{"compound": "Li3Al2Bi2", "space_group": "C2/m", "system": "constrained to the Li3In2Bi2 lattice", "method": "vdW-DF", "near-Fermi-level density of states (DOS, window half-width ≈ 0.2 eV) [states/eV per atom]": 0.376}
{"compound": "PtGe", "space_group": "Pm-3m", "method": "PBEsol", "near-Fermi-level density of states (DOS, window half-width ≈ 0.2 eV) [states/eV per atom]": 0.501, "mean carrier speed at the Fermi energy [10⁵ m/s]": 7.601}